DFT results

CsK3Cl8F4 (I4/mmm) by PET-MAD-S 1.6 (machine-learned potential) (remark: without LO-TO splitting) => highest phonon wavenumber at q = 0 (without LO–TO splitting) 471 cm⁻¹
Cu3AgTiTe4 (I222, orthorhombic), -0.8% (001) biaxial strain by HSE06 => calculated VBM–CBM gap 1.48 eV